{"compound": "intermetallic VNiPt", "space_group": "Cmcm", "method": "DFT-r2SCAN", "shear modulus [GPa]": 99, "Young's modulus [GPa]": 260}
{"compound": "Na7Bi2Nb5O21", "space_group": "R-3", "method": "DFT-r2SCAN", "shear modulus [GPa]": 40, "Young's modulus [GPa]": 103}